Simulation summary

crystal & symmetry & case & functional & result \\
\hline
CaF2-type nickel disilicide & - & (111) slab, slab thickness = 12.4 Å & RPBE & density of electronic states g(E) within roughly 0.2 eV on either side of the Fermi level 0.304 states/eV per atom \\
TiO2 & - & (110) film, about 10 Å thick, with S for the outermost O & GGA-PBE & density of electronic states g(E) within roughly 0.2 eV on either side of the Fermi level 0.153 states/eV per atom; DOS spin polarization near E$_F$ 33.06 %; max. atomic spin moment m$_s$ 0.315 Bohr magnetons \\
Hf$_5$TiC$_6$ & C2/m, No. 12 & (100) slab, slab thickness = 9.7 Å & GGA-PBE & density of electronic states g(E) within roughly 0.2 eV on either side of the Fermi level 0.295 states/eV per atom \\
Li5Al4 & P-3m1 & - & GGA-PBE & density of electronic states g(E) within roughly 0.2 eV on either side of the Fermi level 0.145 states/eV per atom \\